Ca3GaN3 (P63/m); r2SCAN; calculated band-gap energy 1.30 eV
NaNiIO6 (P312); r²SCAN+SOC (remark: The holes are so heavy that they may hop rather than move in bands, which the calculation assumes); relaxation-time-normalized electrical conductivity of the undoped crystal parallel to the a axis at 900 K 0.00032 ×10¹⁸ per Ω m s; intrinsic electrical conductivity in the c direction divided by the relaxation time at 900 K 0.00018 ×10¹⁸ per Ω m s
Zr2Pt2GaSb (I-42d); r2SCAN; heat capacity per unit mass at constant volume and 298 K 0.186 J/(g K)
trimagnesium dinitride (Mg3N2) (Ia-3), free holes; HSE06+SOC; maximum PF/τ at 300 K 22 ×10¹⁰ W/(m K² s); maximum PF/τ at 600 K 30 ×10¹⁰ W/(m K² s); maximum PF/τ at 900 K 34 ×10¹⁰ W/(m K² s)
Mg6ZnCoO8 (P4/mmm); r²SCAN+U; phonon free energy at 50 K 69 meV per atom; phonon free energy at 100 K 68 meV per atom; phonon free energy at 200 K 63 meV per atom; phonon free energy at 298 K 50 meV per atom; phonon free energy at 600 K -24 meV per atom; phonon free energy at 1000 K -178 meV per atom
Ba2ScNbS6 (R-3m); r2SCAN (remark: has imaginary modes; without LO-TO splitting); highest-frequency Γ mode without LO–TO splitting 469 cm-1
EuGe3 (P63/mmc); r2SCAN (remark: without LO-TO splitting); highest-frequency Γ mode without LO–TO splitting 211 cm-1
LaY15O24 (C2); r2SCAN; 11 component of the elastic stiffness tensor in Voigt notation 235 GPa; 12 component of the elastic stiffness tensor in Voigt notation 110 GPa; 13 component of the elastic stiffness tensor in Voigt notation 91.3 GPa; 22 component of the elastic stiffness tensor in Voigt notation 218 GPa; 23 component of the elastic stiffness tensor in Voigt notation 113 GPa; 33 component of the elastic stiffness tensor in Voigt notation 238 GPa
In6AsO12 (R-3); r2SCAN; avg. on-site spring constant k of In 218 N/m; avg. on-site spring constant k of As 314 N/m; avg. on-site spring constant k of O 190 N/m
Na2PbI4 (Cmmm); r²SCAN+rVV10; root-mean-square displacement of Na along one axis at 298 K 0.181 Å; root-mean-square displacement of Pb along one axis at 298 K 0.154 Å; root-mean-square displacement of I along one axis at 298 K 0.156 Å
ordered Rb0.25Na0.75Li3SiO4 (I4/m); r2SCAN; maximum phonon frequency 1022 cm-1; frequency of the highest longitudinal optical (LO) mode at the Γ point 1022 cm-1; centroid of the phonon DOS 433 cm-1; Debye temperature from the mean phonon frequency 830 K; widest phononic band gap 199 cm-1; ZPE 80.5 meV per atom
YHfF7 (P21); r2SCAN; refractive index with the optical electric field at polar angle 79° from the z-axis and azimuthal angle 0° from the x-axis 1.475; refractive index for light polarized along the b axis 1.482; refractive index with the optical electric field at polar angle 11° from the z-axis and azimuthal angle 180° from the x-axis 1.486
AuCrF6 (R-3), at 600 K; r²SCAN+U; median mean free path Λ of thermal energy carriers 19 nm; median v_g of heat-carrying phonons 3.1 km/s; median relaxation time of heat-carrying phonons 6.1 ps
SrSiTeO6 (P312), electron transport; r²SCAN+SOC; maximum PF/τ at 300 K 3.1 ×10¹⁰ W/(m K² s); maximum PF/τ at 600 K 8.5 ×10¹⁰ W/(m K² s); maximum PF/τ at 900 K 15 ×10¹⁰ W/(m K² s)
NiGaF6 (R-3); r²SCAN+U; root-mean-square displacement of Ni along one axis at 298 K 0.071 Å; root-mean-square displacement of Ga along one axis at 298 K 0.073 Å; root-mean-square displacement of F along one axis at 298 K 0.098 Å
SrCa2SbN (P4/mmm); HSE06; electronic contribution to the dielectric constant 8.16; n 2.86; optical anisotropy Δn 0.101; normal-incidence reflectance below the band gap 0.232; electronic polarisability 20.6 Å³ per formula unit
Ba3AlHO4 (Pnma); r2SCAN; max. polar LO freq. 837 cm-1
SrCuSbOSe2 (P21/m), at 300 K; r2SCAN; a-axis lattice thermal conductivity 0.92 W/(m·K); κ_lat (b axis) 1.4 W/(m·K); lattice thermal conductivity along the c axis 0.75 W/(m·K)
NH4Fe(HCO2)Cl2 (C2/c); r²SCAN+U+rVV10; enthalpy of formation -0.93 eV per atom
In3MoO7 (P21); r²SCAN+U and HSE06; total (electronic + ionic) dielectric constant 37.4
ordered MgSn0.5Si0.5N2 (I-42m), electron transport; r²SCAN+SOC; S (600 K, doping 1e+18 cm⁻³) -410 μV/K; S (600 K, doping 1e+19 cm⁻³) -220 μV/K; S (600 K, doping 1e+20 cm⁻³) -75 μV/K
RbTbS2 (R-3m), at 300 K; r²SCAN+rVV10; lattice thermal conductivity (k_L) 4.5 W/(m·K); isotope-pure lattice thermal conductivity (LTC) 4.6 W/(m·K); lattice thermal conductivity at a crystallite size of 100 nm 3.3 W/(m·K); lattice thermal diffusivity (D_lat) 3.2 mm²/s; constant-volume heat capacity 1.44 MJ/(m³ K); heat-capacity-weighted anharmonic phonon linewidth as a percentage of frequency 1.6
fibrous red elemental phosphorus, at 300 K; r²SCAN+rVV10; median mean free path Λ of thermal energy carriers 37 nm; median v_g of heat-carrying phonons 2.9 km/s; median relaxation time of heat-carrying phonons 12 ps
Ni3Sn4 (C2/m); PBEsol+SOC; ħω_ph at 50% of cumulative ρ(77 K) 14 meV